a-InGaO (In:Ga = 2:1), O atom (bonded to 3 In and 1 Ga; 3.65 Å from the defect) at interstitial H (charge +1; as a hydroxyl; nearest metals In at 2.3 Å, Ga at 2.4 Å, Ga at 2.7 Å, In at 3.0 Å and In at 3.2 Å)
functional: HSE06 on r2SCAN geometries
remark: such values missed their lab check; a learned potential made the glass
¹⁷O C_Q: 3.20 MHz

amorphous In-Ga oxide (In:Ga = 1:5), O atom (bonded to 3 Ga; 2.70 Å from the defect) at an O vacancy holding one H (charge -1; as H on metal; the missing O was bonded to 1 In and 2 Ga; nearest metals Ga at 1.4 Å, Ga at 1.6 Å, In at 2.4 Å, Ga at 2.8 Å and Ga at 3.4 Å)
functional: r²SCAN
remark: such values missed their lab check; a learned potential made the glass; metals trap two of the electrons, and in HSE06 such forms are almost never as stable as charge +1
¹⁷O C_Q: 5.86 MHz
EFG asymmetry parameter η: 0.20